Computed values

Q: What does PBEsol give for La4N3H3 (P2/m)?
A: The separation of the closest pair of atoms is 2.323 Å.

Q: What does revPBE+D3(BJ) give for the neutral point defect V_N (site 1 of 3) in Ga2NP (P3m1) (36-atom cell) (remark: doubtful)?
A: The total spin magnetic moment of the cell is 0.136 μB and the highest spin magnetic moment among all atomic sites is 0.021 μB.

When bulk AlPO4 (phase not stated) is measured, the optical gap is 8.1 eV.
Task: estimate the HSE06@PBE result for the (100) face of AlPO4 (I-4) (10.1 Å film).
Answer: theoretical bandgap 5.75 eV

Q: What does PBE give for Pt2Al3 (P-3m1)?
A: The density of states within about 0.2 eV of the Fermi energy is 0.173 states/eV per atom.

Q: What does PET-OMat-S (machine-learned potential) give for the (11-20) face of AgCu (P3m1) (8.2 Å film)?
A: The surface formation energy is 0.96 J m⁻².

Task: estimate the PBE result for Li substituting for Sn in PbSnSSe (R3m) (25% Li).
Answer: lattice parameter a 4.204 Å, unit-cell edge length c 20.55 Å, mean dopant–neighbour distance over the 6 closest atoms 2.879 Å and relative change in volume per atom -4.882 %

Task: estimate the LDA result for the (100) face of α-CuV2O6 (6.7 Å film).
Answer: mean nearest-neighbor separation 1.714 Å, height difference between the highest and lowest nuclei in the film 5.502 Å and separation of the closest pair of atoms 1.648 Å

Q: What does PBE give for Ti2AgCu (P4mm) (remark: doubtful: it includes the strain energy of another functional's geometry)?
A: The ΔEf is -0.06 eV atom⁻¹.

Q: What does PBEsol give for the (110) surface of Fe2CoAl (P4/mmm) (7.7 Å film)?
A: The E_vac − EF is 4.72 eV.

Task: estimate the LDA result for Ta2NbIr (Fm-3m).
Answer: theoretical bandgap 0.00 eV

Task: estimate the GFN1-xTB (tight binding) result for the neutral point defect V_S (site 3 of 4) in NbW3S8 (P-6m2) (36-atom cell) (remark: doubtful: the average over energy may be far from the value at the Fermi level itself, and can even change the other way).
Answer: density of states within about 0.4 eV of the Fermi energy 0.273 states/eV per atom

Q: What does vdW-DF-C09 give for the (11-20) face of Li2TaNbO6 (R-3) (5.2 Å film)?
A: The ionization energy is 6.81 eV.